Computed values

Crystal  Space group  Method  Result
SnGe3O8  Immm, No. 71  r²SCAN  elongation of the equilibrium shape 1.39; flatness of the equilibrium shape 1.04; share of the equilibrium shape on its main form of face 24 %; mean surface energy of the equilibrium shape 1.29 J/m²; formation energy of a 5 nm particle -1.686 eV per atom; sphericity of the equilibrium shape 0.94
beta-V2N  P-31m  r²SCAN  elongation of the equilibrium shape 1.13; flatness of the equilibrium shape 1; share of the equilibrium shape on its main form of face 55 %; mean surface energy of the equilibrium shape 2.68 J/m²; formation energy of a 5 nm particle -0.870 eV per atom; sphericity of the equilibrium shape 0.93
Na2ThCl6  P4_2/mnm, No. 136  r2SCAN+rVV10  elongation of the equilibrium shape 1.14; flatness of the equilibrium shape 1; mean surface energy of the equilibrium shape 0.22 J/m²; formation energy of a 5 nm particle -2.313 eV per atom; share of the equilibrium shape on {001} 18 %
Hf4Ta4GeSi8As3SeS3  P4mm  r²SCAN  elongation of the equilibrium shape 1; flatness of the equilibrium shape 3.82; share of the equilibrium shape on its main form of face 64 %; mean surface energy of the equilibrium shape 0.80 J/m²; formation energy of a 5 nm particle -0.643 eV per atom; sphericity of the equilibrium shape 0.69
Ti9Si12Se2S  Pmmn, No. 59  r²SCAN  elongation of the equilibrium shape 1.08; flatness of the equilibrium shape 5.21; share of the equilibrium shape on its main form of face 72 %; mean surface energy of the equilibrium shape 0.61 J/m²; formation energy of a 5 nm particle -0.645 eV per atom; sphericity of the equilibrium shape 0.60
Li2Si4O9  C2/c, No. 15  r²SCAN  elongation of the equilibrium shape 1.11; flatness of the equilibrium shape 3.15; share of the equilibrium shape on its main form of face 63 %; mean surface energy of the equilibrium shape 0.79 J/m²; formation energy of a 5 nm particle -2.798 eV per atom
Cs3Ta18W12Sn2Sb4  C2/m, No. 12  r2SCAN+rVV10  elongation of the equilibrium shape 1.11; flatness of the equilibrium shape 10.97; share of the equilibrium shape on its main form of face 86 %; mean surface energy of the equilibrium shape 0.44 J/m²; sphericity of the equilibrium shape 0.40
KSc4Zr4Nb2C9F2  R3m, No. 160  r2SCAN+rVV10  elongation of the equilibrium shape 1; share of the equilibrium shape on its main form of face 75 %; formation energy of a 5 nm particle -1.150 eV per atom; sphericity of the equilibrium shape 0.50
CsHf12In3Bi3  R-3m, No. 166  r2SCAN+rVV10  elongation of the equilibrium shape 1; flatness of the equilibrium shape 8.47; share of the equilibrium shape on its main form of face 82 %; mean surface energy of the equilibrium shape 0.40 J/m²; sphericity of the equilibrium shape 0.47
DyMgB5O10  P21/c  r²SCAN  elongation of the equilibrium shape 1.13; flatness of the equilibrium shape 1.27; share of the equilibrium shape on its main form of face 25 %; mean surface energy of the equilibrium shape 1.12 J/m²; formation energy of a 5 nm particle -2.834 eV per atom; sphericity of the equilibrium shape 0.92
SbSe2  C2/m, No. 12  r2SCAN+rVV10  elongation of the equilibrium shape 1.1; flatness of the equilibrium shape 1.31; share of the equilibrium shape on its main form of face 29 %; mean surface energy of the equilibrium shape 0.28 J/m²; formation energy of a 5 nm particle -0.134 eV per atom; sphericity of the equilibrium shape 0.89
CuAl3P2Se2  P-4m2, No. 115  r2SCAN+rVV10  elongation of the equilibrium shape 1; share of the equilibrium shape on its main form of face 42 %; sphericity of the equilibrium shape 0.84
CdTe2  Pnnm, No. 58  PBEsol  elongation of the equilibrium shape 1.09
Ti6CO2  P-31m, No. 162  r²SCAN  elongation of the equilibrium shape 1.02; flatness of the equilibrium shape 1; share of the equilibrium shape on its main form of face 32 %; mean surface energy of the equilibrium shape 2.03 J/m²; formation energy of a 5 nm particle -1.343 eV per atom; sphericity of the equilibrium shape 0.96
Zr3Al3C5  P6_3/mmc, No. 194  r²SCAN  elongation of the equilibrium shape 1; flatness of the equilibrium shape 1.12; share of the equilibrium shape on its main form of face 54 %; mean surface energy of the equilibrium shape 2.10 J/m²; formation energy of a 5 nm particle -0.470 eV per atom
RbTi3N4  P6_3/mmc, No. 194  r²SCAN  elongation of the equilibrium shape 1; flatness of the equilibrium shape 5.88; share of the equilibrium shape on its main form of face 77 %; mean surface energy of the equilibrium shape 0.47 J/m²; formation energy of a 5 nm particle -1.397 eV per atom
NbB3  C2/c, No. 15  r²SCAN  elongation of the equilibrium shape 1.02; flatness of the equilibrium shape 1.68; share of the equilibrium shape on its main form of face 32 %; mean surface energy of the equilibrium shape 2.00 J/m²; formation energy of a 5 nm particle -0.373 eV per atom; sphericity of the equilibrium shape 0.88
CaV2O6·4H2O  P-1  r²SCAN  elongation of the equilibrium shape 1.2; flatness of the equilibrium shape 1.01; share of the equilibrium shape on its main form of face 20 %; mean surface energy of the equilibrium shape 0.34 J/m²; formation energy of a 5 nm particle -1.772 eV per atom; sphericity of the equilibrium shape 0.90
NiPtSi2  P2_1/m, No. 11  r²SCAN  elongation of the equilibrium shape 1.15; flatness of the equilibrium shape 1.08; share of the equilibrium shape on its main form of face 16 %; mean surface energy of the equilibrium shape 1.55 J/m²; formation energy of a 5 nm particle -0.424 eV per atom; sphericity of the equilibrium shape 0.95
Sr6Nb7O21  R-3  r²SCAN  elongation of the equilibrium shape 1.01; flatness of the equilibrium shape 1; share of the equilibrium shape on its main form of face 41 %; mean surface energy of the equilibrium shape 1.31 J/m²; formation energy of a 5 nm particle -2.983 eV per atom; sphericity of the equilibrium shape 0.94
Sc4AsS4  I4/m, No. 87  r2SCAN+rVV10  elongation of the equilibrium shape 1; flatness of the equilibrium shape 1.29; share of the equilibrium shape on its main form of face 56 %; mean surface energy of the equilibrium shape 0.79 J/m²; formation energy of a 5 nm particle -1.889 eV per atom; sphericity of the equilibrium shape 0.84
Ca5Ir2ICl  Aea2, No. 41  r²SCAN  elongation of the equilibrium shape 1.01; flatness of the equilibrium shape 4.08; share of the equilibrium shape on its main form of face 65 %; mean surface energy of the equilibrium shape 0.30 J/m²; formation energy of a 5 nm particle -0.880 eV per atom; sphericity of the equilibrium shape 0.69
Cu2ZnGeTe4  I-42m  r2SCAN+rVV10  elongation of the equilibrium shape 1; flatness of the equilibrium shape 1.02; share of the equilibrium shape on its main form of face 30 %; mean surface energy of the equilibrium shape 0.53 J/m²; formation energy of a 5 nm particle -0.094 eV per atom; sphericity of the equilibrium shape 0.96
Cs2Cu2SnSe2S2  C2/m  r2SCAN+rVV10  elongation of the equilibrium shape 1.09; flatness of the equilibrium shape 1.23; share of the equilibrium shape on its main form of face 31 %; mean surface energy of the equilibrium shape 0.33 J/m²; formation energy of a 5 nm particle -0.748 eV per atom; sphericity of the equilibrium shape 0.91